Calculated properties

Calculations on a neutral Ga-on-In antisite (site 5 of 5) in trigonal In5GaAs5Sb (P3m1) (48-atom cell, μ_i = μ_i(pure element)) with PBEsol yield a defect formation enthalpy ΔH_f of -0.08 eV.
Calculations on the neutral K self-interstitial in orthorhombic KCoO2 (Cmme) (cell size N_atoms = 32) with r2SCAN (remark: doubtful) yield a net spin magnetization integrated over the cell of 0.032 μ_B and a largest local spin magnetic moment μ_spin of 2.523 μ_B.
Calculations on a neutral B-site vacancy (next to 2 B, 4 Co and 3 Ni) in orthorhombic FeCo2NiB4 (Amm2) (24-atom cell, μ_i = μ_i(pure element)) with r2SCAN (remark: doubtful) yield a defect formation enthalpy ΔH_f of 0.92 eV.
With PBE+D3(BJ), we obtain for a 2D sheet of trigonal NbS2 (P-3m1) (layer count 1) a mean NN distance of 2.472 Å, a height difference Δz between the highest and lowest atoms of 3.101 Å and a length of lattice vector a of 3.335 Å.
Calculations on a Sn-for-Tl substitution (next to 1 As and 3 P) in rhombohedral TlAlPAs (R3m) (sublattice concentration 1/8) with r2SCAN yield a computed energy of the lowest unoccupied state relative to the highest occupied state of 0.000 eV.
With r2SCAN, we obtain for orthorhombic TiNiSi(100) surface (9.1 Å thick film) an electron work function of 4.77 eV.
With PBE, we obtain for Si2CGe (P-4m2) a density of states within about 0.4 eV of the Fermi energy of 0.193 states/eV per atom.
Calculations on a Zr-for-Sc substitution (site 2 of 2) in orthorhombic YSc4N5 (Immm) (sublattice concentration 1/12) with PBE yield a length of lattice vector a of 3.245 Å, a b-axis length of 4.611 Å, a cell parameter along the c axis of 16.27 Å, a ⟨d_NN⟩ (dopant site, 6-fold coordination) of 2.269 Å and a ΔV_atom/V_atom of 0.146 %.
With PBEsol, we obtain for the (11-20) surface of In5PAs4 (R3m) (8.6 Å film) a mean NN distance of 2.593 Å, a separation of the film's two opposite outermost atomic planes of 7.067 Å and a closest atom–atom distance of 2.518 Å.
With PBEsol, we obtain for monoclinic SnMgO2(010) surface (P2_1/m) (7.0 Å thick film) a computed direct gap E_g,dir of 1.717 eV.
With mBJ, we obtain for a neutral Al-on-Sc antisite (site 1 of 2) in monoclinic Sc3Al2N5 (C2/m) (cell size N_atoms = 30) a computed maximum gap around the Fermi energy of 1.646 eV and a computed energy of the lowest unoccupied state relative to the highest occupied state of 1.646 eV.
Calculations on a (110) film of ZnGeAs2 (about 8 Å thick) with HSE06 yield an electron affinity of 4.34 eV.
With LDA, we obtain for a neutral Hf-site vacancy (8-fold site) in tetragonal Hf3TiO8 (I-42m) (cell size N_atoms = 24) a net spin magnetization integrated over the cell of 4 μ_B and a largest local spin magnetic moment μ_spin of 0.497 μ_B.
With PBE, we obtain for orthorhombic TiTaSi4 (Amm2) a density of states within about 0.2 eV of the Fermi energy of 0.427 states/eV per atom.
Calculations on trigonal InGaAlAs3(11-20) surface (P3m1) (4.1 Å thick film) with PBE (remark: doubtful: it includes the strain energy of another functional's geometry) yield a surface energy of 0.46 J m-2.
With HSE06, we obtain for rhombohedral Al8AsP3Sb4 (R3m) a computed bandgap of 1.08 eV.